Computed values

Compound & Case & Functional & Remark & Zero-point correction to the barrier [eV] & Rate prefactor (300 °C) [s⁻¹] \\
\hline
inward diffusion of hydrogen at the Al-terminated (110) face of γ-TiAl & indices of the four-atom cell, the most weakly bound atom of an adsorbed layer of 10.2 H atoms/nm² (7 per cell), with the others left on the surface, from its most stable site on the surface to that up to 2.15 Å deep & rev-vdW-DF2 & not checked against measurements; rough, as the saddle is mainly a motion of other atoms & 0.01 & 6.1e+12 \\